First-principles data

Compound & Symmetry & Functional & Remark & Heat of formation [eV atom⁻¹] & expt. \\
\hline
rhombohedral Co$_{3}$RuGeSi$_{3}$ & No. 146 & mBEEF & doubtful: it includes the strain energy of another functional's geometry & -0.46 & - \\
hexagonal AgAuAl$_{2}$O$_{4}$ & No. 187 & SCAN & - & -2.22 & - \\
Ta2Al & P63/mmc & PBEsol & - & -0.11 & Ta2Al (P42/mnm): formation enthalpy -34.2 kJ/mol (298 K, Knudsen effusion mass spectrometry) \\
Ba2Ag2SeTeF2 & P4mm & PET-MAD-S 1.6+D3(BJ) (machine-learned potential) & - & -2.28 & - \\
orthorhombic TiSSe & No. 62 & HSE06 & - & -1.27 & - \\
orthorhombic ordered HfTa$_{0.5}$Nb$_{0.5}$C$_{2}$ & No. 25 & HSE06 & - & -0.91 & - \\
tetragonal ordered Au$_{2}$Sb$_{0.5}$P$_{0.5}$Bi & No. 82 & PBEsol & - & 0.11 & - \\
monoclinic CuInSn & No. 11 & r2SCAN+SOC & - & 0.04 & - \\
tetragonal Zr$_{4}$PdAu & No. 123 & LDA & - & -0.48 & - \\
TiRhCu2Al8 & P422 & HSE06 & doubtful: it includes the strain energy of another functional's geometry & -0.26 & - \\
monoclinic Ca$_{3}$Y$_{2}$ScPt$_{6}$ & No. 5 & HSE06 & - & -1.12 & - \\
LiTlS & P4/nmm & HSE06 & doubtful: it includes the strain energy of another functional's geometry & -0.86 & - \\
tetragonal TaAgZnIn & No. 99 & RPA@r2SCAN & - & 0.02 & - \\
tetragonal Cu$_{2}$AgZn & No. 99 & PBEsol & - & -0.01 & - \\
orthorhombic ScGe$_{2}$TaO$_{6}$ & No. 38 & r²SCAN & - & -2.47 & - \\
monoclinic PNO$_{2}$H$_{6}$ & No. 12 & optB88-vdW & - & 0.25 & PNO2H6 (Cmme): formation enthalpy -180 kcal/mol (298 K) \\
rhombohedral Rb$_{3}$TaSeTe$_{3}$ & No. 160 & PET-OMat-S (machine-learned potential) & - & -0.88 & - \\
orthorhombic MgPt$_{5}$ & No. 65 & r²SCAN & - & -0.44 & - \\
rhombohedral BeZn$_{4}$SeTe$_{4}$ & No. 160 & PET-OMAD-S+D3(BJ) (machine-learned potential) & - & -0.34 & - \\
tetragonal Na$_{2}$HOCl & No. 99 & optB88-vdW & - & -1.78 & - \\
monoclinic Ca$_{6}$SeTe$_{5}$ & No. 12 & r²SCAN & - & -1.98 & - \\
rhombohedral In$_{5}$B$_{2}$Sb$_{3}$As$_{4}$ & No. 160 & LDA & doubtful: it includes the strain energy of another functional's geometry & 0.19 & - \\
trigonal CaGaPO & No. 156 & TM & - & -1.66 & - \\
monoclinic ordered Al$_{1.5}$Ga$_{0.5}$S$_{2}$Te & No. 8 & WC & - & -0.79 & - \\